Calculated properties

Task: estimate the DFT (PBEsol) result for SrCu [R$\bar{3}$m, no. 166].
Answer: volume 30 Å³ per atom

Task: estimate the DFT-LDA result for CdZn$_3$S$_2$Te$_2$ [Pm, no. 6].
Answer: volume 24 Å³ per atom

Q: What does r²SCAN+SOC give for SrMgAgZn [R3m]?
A: The volume is 26 Å³ per atom.

Task: estimate the r²SCAN+SOC result for WTi$_3$C$_4$ [Pmm2, no. 25].
Answer: volume 11 Å³ per atom

Task: estimate the MACE-MPA-0 (machine-learned potential) result for MgCdS$_2$ [R3m, no. 160].
Answer: volume 25 Å³ per atom

Task: estimate the r2SCAN meta-GGA result for Sn$_5$GeSi$_3$C [Cm, no. 8].
Answer: volume 25 Å³ per atom

Task: estimate the r²SCAN+D3(BJ)-ATM result for Ca$_2$Cd$_2$SiGe [Imma, no. 74].
Answer: volume 23 Å³ per atom

Q: What does HSE06 hybrid DFT give for Ge$_6$SiC [P3m1, no. 156] (-0.75% (0001) biaxial strain)?
A: The volume is 20 Å³ per atom.